wurtzite AlN [P63mc], Zn on Al's site, net spin 1 μB at charge 0 and 0 μB at charge -1; DD-r²SCAN; (0/−) level relative to the valence band maximum 1.39 eV; (0/−) level's depth below the conduction band minimum 5.26 eV [experimental value: AlN (wurtzite, P63mc): defect level above the valence band = 740 meV (film, for Zn, acceptor, photoluminescence)]
alpha-quartz SiO2 [P3221], Ga on Si's site next to interstitial H, net spin 1 μB at charge -1 and 0 μB at charge -2, in a metastable form at charge -2; HISS (remark: it has rearranged away from the named sites; one charge is never the lowest (negative U); the pair isn't bound at some charges; this method missed its lab check); (−/2−) level relative to the valence band maximum 7.49 eV; (−/2−) level's depth below the conduction band minimum 1.49 eV